Computed values

monoclinic ordered Hg0.4Zn0.6Se0.4Te0.6 (space group Cm), neutral interstitial O, 30-atom cell, from the pure elements by DFT (r2SCAN) → energy of formation -0.32 eV
rhombohedral ordered ScSe0.5S0.5 (11-20) (space group R3m), 9.1 Å film by mTASK → DOS near E_F (about ±0.2 eV) 0.375 states/eV per atom
trigonal MgCdZn4S6 (space group P3m1), neutral Mg-on-Zn antisite defect (site 3 of 4), 36-atom cell by hybrid DFT (HSE06) → computed largest spacing between adjacent energy levels near the Fermi level 2.913 eV, computed occupied-unoccupied gap 2.913 eV
Pd5Zn4Al (space group P4/mmm), (110) surface, 4.4 Å film by HSE12s (remark: doubtful: it includes the strain energy of another functional's geometry) → surface energy 1.24 J/m2
monoclinic Ag7InSn2 (space group C2/m) by GAM → computed energy gap 0.00 eV
trigonal ScPd2AgGa2 (space group P-3m1), neutral Pd-on-Ga antisite defect, 36-atom cell, from the pure elements by rev-vdW-DF2 (remark: doubtful: it includes the strain energy of another functional's geometry) → energy of formation 0.25 eV
tetragonal ordered TiTa0.5Nb0.5N2 (space group I4/mmm), S dopant on a N site (next to 1 Nb, 1 Ta and 4 Ti), 1 in 20 by hybrid DFT (HSE06) (remark: doubtful) → substitution energy 2.17 eV
monoclinic ordered Cd0.6Hg0.4Te (space group Cm), neutral Cd self-interstitial, 30-atom cell by HSE12 → computed largest spacing between adjacent energy levels near the Fermi level 0.842 eV, computed occupied-unoccupied gap 0.842 eV
cubic K2SBr6 (space group Fm-3m) by WC (remark: doubtful) → orientationally averaged effective hole mass (harmonic average) 0.931 m0
Fe2CoPdNi2 (space group C2/m), (100) surface, 3.8 Å film by DFT (r2SCAN) → DOS near E_F (about ±0.2 eV) 0.920 states/eV per atom, spin polarization around the Fermi energy -66.64 %, maximum local spin moment 3.285 Bohr magnetons
V3PdCu (space group I4mm) by r2SCAN+SOC → DOS near E_F (about ±0.2 eV) 0.830 states/eV per atom
cubic ScZrIrAg (space group F-43m), neutral Zr-on-Ag antisite defect, 32-atom cell by DFT-PBEsol → DOS near E_F (about ±0.4 eV) 0.789 states/eV per atom
orthorhombic ordered In1.5Ga0.5NAs (space group Amm2), neutral N-on-As antisite defect, 32-atom cell, from the pure elements by DFT (LDA) (remark: doubtful: it includes the strain energy of another functional's geometry) → energy of formation 0.13 eV
SrMg2Ag4 (space group I4/mmm), (100) surface, 14.3 Å film by DFT (r2SCAN) → surface energy 0.97 J/m2
monoclinic Bi2InS4Cl (space group C2/m), Si dopant on a Bi site, 1 in 6 by DFT (r2SCAN) → cell parameter a 12.66 Å, cell parameter along the b axis 3.854 Å, cell length c 9.105 Å, average bond length at the dopant site (3 nearest neighbors) 2.174 Å, change in average atomic volume 1.119 %
SrPt4Ga2Al (space group R-3m), Na substituting for Sr, 1 in 4 by hybrid DFT (HSE06) → DOS near E_F (about ±0.4 eV) 0.303 states/eV per atom